A Ga-for-Si substitution in LaPt3Si [Pmm2] (1 in 6) was studied in PET-MAD-S 1.6 (machine-learned potential), where its substitutional energy equals 0.81 eV.
Within DFT-LDA, a K-for-Ba substitution in BaSrTiSnO6 [F-43m] (1 in 4) (remark: doubtful) is found to have a substitutional energy of 4.48 eV.
An Ag-for-Ru substitution in RuB2 [Pmmn] (1 in 16) was studied in r²SCAN, where its substitutional energy equals 4.88 eV.
Within GGA-PBEsol, a Ga-for-Sn substitution in SnSi3 [P-4m2] (1 in 8) is found to have a substitutional energy of -0.09 eV.
Within GGA-PBE, Nb substituting for Ti in a sheet of CdTiCl6 (1 in 4) is found to have a substitutional energy of 1.50 eV.
Within GGA-PBE, Zn substituting for Ga in GaTe [P-3m1] (1 in 18) is found to have a substitutional energy of 0.11 eV.
Within GGA-PBEsol, an I-for-Te substitution in NiAs-type ZrTe [P6_3/mmc] (1 in 18) (remark: doubtful: it includes the strain energy of another functional's geometry) is found to have a substitutional energy of 0.91 eV.
Within DFT-LDA, a Sn-for-Ge substitution (next to 4 Ge) in Ge2Si [I-4m2] (1 in 20) is found to have a substitutional energy of 0.31 eV.
A Mo-for-W substitution in WSnS2Se2 [P3m1] (1 in 4) was studied in PBE+D3(BJ), where its substitutional energy equals -0.33 eV.
Within GGA-PBE, an As-for-S substitution (site 2 of 2) in Cd4S3Se [R-3m] (1 in 12) (remark: doubtful: it includes the strain energy of another functional's geometry) is found to have a substitutional energy of 1.98 eV.
Within PET-OMat-S (machine-learned potential), a Zn-for-Hg substitution in HgTi3 [Pm-3m] (1 in 8) is found to have a substitutional energy of -0.25 eV.
A Cu-for-Pt substitution in CoPtNi [P3m1] (1 in 9) was studied in SevenNet-0 (machine-learned potential), where its substitutional energy equals -0.23 eV.
A Sb-for-Te substitution (site 3 of 3) in Mo4S4SeTe3 [P3m1] (1 in 9) was studied in rev-vdW-DF2, where its substitutional energy equals 0.68 eV.
Si substituting for C (site 2 of 2) in TiMoCN [P3m1] (1 in 8) was studied in PET-MAD-S 1.6 (machine-learned potential), where its substitutional energy equals 2.06 eV.
An As-for-Te substitution in Cd2STe [P-4m2] (1 in 8) was studied in GGA-PBE (remark: doubtful), where its substitutional energy equals 1.39 eV.
Within WC, Pt substituting for Li (site 1 of 3) in Li2MgSi [P-43m] (1 in 16) (remark: doubtful: it includes the strain energy of another functional's geometry) is found to have a substitutional energy of -0.92 eV.
A Fe-for-Pd substitution in ThPd4Al8 [C2/m] (1 in 8) was studied in GGA-PBEsol, where its substitutional energy equals 1.11 eV.
An Al-for-Si substitution (site 2 of 4) in GeSi4C5 [P3m1] (1 in 16) was studied in r²SCAN+rVV10+SOC, where its substitutional energy equals 1.56 eV.
Within vdW-DF-cx, a Zn-for-Al substitution (next to 4 P) in In2Al2P3As [Pmm2] (1 in 8) (remark: doubtful: it includes the strain energy of another functional's geometry) is found to have a substitutional energy of 1.33 eV.
Within DFT-LDA, Sb substituting for Mg in PbMgSe2 [R-3m] (1 in 7) (remark: doubtful: it includes the strain energy of another functional's geometry) is found to have a substitutional energy of 2.92 eV.
Sb substituting for Pb in PbF2 [Fm-3m] (1 in 8) was studied in MACE-MPA-0 (machine-learned potential), where its substitutional energy equals 1.66 eV.
Within GGA-PBE, As on a lattice site in BC8 Si (1 in 32) is found to have a substitutional energy of 0.30 eV.
I on a lattice site in Te [P3_121] (1 in 27) was studied in PET-OMAD-S (machine-learned potential) (remark: doubtful: it relaxed to a cell whose proportions differ from the given one's by over 8%), where its substitutional energy equals -0.51 eV.
Co substituting for Ni in ThNi2B2C [I4/mmm] (1 in 10) was studied in r²SCAN, where its substitutional energy equals 0.27 eV.
Cu substituting for Ni (9-fold site) in YNiAl [P31m] (1 in 9) was studied in GGA-PBEsol, where its substitutional energy equals 0.39 eV.
A C-for-As substitution in Li4Zn4AsP3 [P-43m] (1 in 4) was studied in GGA-PBE (remark: doubtful), where its substitutional energy equals 3.10 eV.
Within GGA-PBE, a Ga-for-Si substitution in TiMoSi [Ima2] (1 in 8) is found to have a substitutional energy of 1.11 eV.
Se substituting for Sb in CuAu-ordered Ga2AsSb [P-4m2] (1 in 8) was studied in GGA-PBE (remark: doubtful), where its substitutional energy equals -0.33 eV.
Within r²SCAN, Au substituting for Ag in Na3AgIn2 [Fd-3m] (1 in 4) is found to have a substitutional energy of -0.66 eV.
A Sn-for-Sb substitution in Na2Mn2AsSb [P4mm] (1 in 4) was studied in GGA-PBEsol (remark: not the ground state), where its substitutional energy equals 0.59 eV.
Si substituting for Ga (site 2 of 2) in In2Ga2As3Sb [R3m] (1 in 8) was studied in GGA-PBE (remark: doubtful: it includes the strain energy of another functional's geometry), where its substitutional energy equals 1.21 eV.
Within GGA-PBE, a S-for-As substitution in In2PAs [C222] (under +1% of biaxial strain in the (110) plane ({100} on the underlying cubic axes), 1 in 8) (remark: doubtful) is found to have a substitutional energy of -0.34 eV.